Simulation summary

Q: What does harmonic transition-state theory on RPBE//rev-vdW-DF2 give for the loss of one I atom from adsorbed MoI4 to the Mo(110) surface, leaving MoI3* and I*, at a silicon precoverage of 10.7 atoms per nm² (lateral cell area: 1.12 nm²) (remark: an adsorbed state may be short-lived; may be too fast, as any rise to the separated fragments isn't counted)?
A: The log10 k_fwd (s⁻¹) at 200 °C is 12.0, the log10 k_fwd (s⁻¹) at 300 °C is 12.1 and the log10 k_fwd (s⁻¹) at 400 °C is 12.1.

Q: What does DFT-r2SCAN give for the 10 O atoms (those within 4 Å of the defect) at an O vacancy holding one H (charge +1; as H on metal; the missing O was bonded to 4 Zn; nearest metals Zn at 1.9 Å, Zn at 2.0 Å, Zn at 2.0 Å, Zn at 2.6 Å and In at 3.0 Å) in a-In-Zn-O (cation ratio In:Zn = 1:5) (remark: not checked against measurements; a learned potential made the glass; without the cell's charged background, about 0.2 eV higher per unit of positive charge)?
A: The average O 1s XPS binding-energy shift (initial-state approximation, referenced to the same atoms without the defect) is 0.18 eV.

Task: estimate the r2SCAN ΔSCF on HSE06 geometries result for an O atom (bonded to 3 Ga at 1.91 to 1.95 Å; 0.3 Å from the defect's centre; 1.4 Å into the GaN from the interface at the Ga face (0001) of GaN) at an N vacancy (charge -1; 1.3 Å into the GaN from the interface at the Ga face (0001) of GaN) in a stack of slab of GaN with SiO2-covered polar faces (remark: atoms' shifts narrowly missed their lab check; one small model of the interface; atoms move off their sites).
Answer: O 1s chemical shift relative to the same atom in the absence of the defect 0.40 eV

Q: What does r2SCAN+rVV10//rev-vdW-DF2 give for the reaction CH3OH* → CH3* + OH* on Ru(0001) precovered with 1.3 dmbd per nm² (1.59 nm² cell, dmbd: 2,3-dimethylbutadiene) (remark: the same calculation in rev-vdW-DF2 missed its lab check on clean surfaces' barriers; only an estimate, as no saddle converged)?
A: The forward activation barrier from the adsorbed reactant is 1.23 eV, the E_TS − E(separately adsorbed products) is 2.21 eV and the E_TS − E(gas-phase reactant) is 0.45 eV.

Task: estimate the DFT-r2SCAN result for an O atom (bonded to 1 Ga and 2 Zn; 2.85 Å from the defect) at an O vacancy holding one H (charge -1; as H on metal; the missing O was bonded to 1 Ga and 3 Zn; nearest metals Ga at 1.8 Å, Zn at 2.1 Å, Zn at 2.2 Å, Zn at 2.8 Å and Zn at 3.2 Å) in a-Ga-Zn-O (cation ratio Ga:Zn = 1:2) (remark: such values missed their lab check; a learned potential made the glass; metals trap two of the electrons, and in HSE06 such forms are almost never as stable as charge +1).
Answer: C_Q(¹⁷O) 5.71 MHz and η (EFG) 0.32

Q: What does transition-state theory with Eckart tunneling on ωB97M-V//ωB97X-D3(BJ) give for the gas-phase oxidative addition Mo(CH2CHCHCH2)2 + H2O → MoH(CH2CHCHCH2)2(OH) (remark: this method missed its lab check on rates; needs a change of spin, so may be far slower; another path, which needs no crossing of spins, may set the rate; may be far slower at low pressure)?
A: The log₁₀ reaction probability per collision (100 °C, singlet surface, high-pressure limit) is -14.2, the log₁₀ reaction probability per collision (200 °C, singlet surface, high-pressure limit) is -12.5, the log₁₀ reaction probability per collision (300 °C, singlet surface, high-pressure limit) is -11.2 and the log₁₀ reaction probability per collision (400 °C, singlet surface, high-pressure limit) is -10.4.

Q: What does r2SCAN+rVV10 give for wurtzite ZnO with titanium substituted on 4.17% of cation sites and a compensating cation-vacancy concentration of 4.17% of cation sites (0 GPa, one Zn44Ti2O48 quasirandom supercell, lowest of the unconstrained ferroelectric switching paths found, 48 formula units)?
A: The saddle-point volume per cation site is 23.91 Å³, the c/a ratio in the transition-state geometry is 1.598 and the calculated bandgap energy (at the transition state) is 1.37 eV.

Q: What does r2SCAN+rVV10 give for a loss peak (mostly the O-H stretch of hydrogen-bonded OH bonded to Si) in the infrared difference spectrum (after less before, reacting groups only, field normal to the surface, 20 cm-1 line width) of the step Ga-O-H* + HfCl4 → Ga-O-HfCl3* + HCl (earlier: GaMe3 binds at O-H and loses Me as CH4, then H2O replaces the grafted group's Me with OH, releasing CH4 (twice)) on OH-terminated α-cristobalite SiO2(101) with 4.9 single Si-OH groups per nm² (A_cell = 1.6 nm²) (remark: not checked against measurements; the product may have lower forms)?
A: The magnitude of the negative IR difference peak per cell, as the intensity of one line of equal height is 160 km/mol.

Task: estimate the r2SCAN+rVV10 on rescaled rev-vdW-DF2 geometries result for diffusion of H toward the bulk at the stepped Rh(211) surface (H overlayer of areal density 9.9 nm⁻² (7 atoms per cell), most weakly held atom penetrating from its optimal site no more than 2.15 Å beneath the surface to its optimal site 2.15 to 4.3 Å beneath it, remainder left adsorbed) (remark: not checked against measurements; the slab may have a lower magnetic state).
Answer: effective barrier for the overall process, ZPE not included 0.48 eV

Task: estimate the DFT-r2SCAN result for AlSb (F-43m) ([100] tensile deformation with full transverse and shear relaxation).
Answer: deformation energy ΔE at 15% strain in tension 133.0 meV per atom, deformation energy ΔE at 17.5% strain in tension 180.7 meV per atom, deformation energy ΔE at 20% strain in tension 235.0 meV per atom, deformation energy ΔE at 22.5% strain in tension 294.8 meV per atom, deformation energy ΔE at 25% strain in tension 359.1 meV per atom and deformation energy ΔE at 27.5% strain in tension 426.4 meV per atom

Q: What does r2SCAN on HSE06 geometries give for a complex of substitutional Mg on the Hf site and a Cu interstitial in monoclinic HfO2 (P2_1/c) (charge 0, spin 1/2, about C1 symmetry, nucleus: O with 1 Cu at 1.90 Å, 2 Hf at 2.08 to 2.16 Å and 1 Mg at 2.27 Å, 1.9 Å from the atom with the most spin)?
A: The ¹⁷O quadrupole coupling constant is -3.71 MHz and the Voronoi atomic spin population ρ is 0.107 electrons.

Task: estimate the PBEsol on r2SCAN geometries result for atomic Co incorporated interstitially in a-C:H ([H] = 36 at.%) (charge -1, Fermi level at the gap centre, ⟨lowest-energy site⟩ averaged over the simulation cells) (remark: not checked against measurements; the glass is a bond-switching model; an electronic state is unsure; the glass settled further in some cells; this method may prefer other sites).
Answer: solution energy with respect to elemental bulk Co 2.31 eV and dissolution energy with respect to a free Co atom -3.51 eV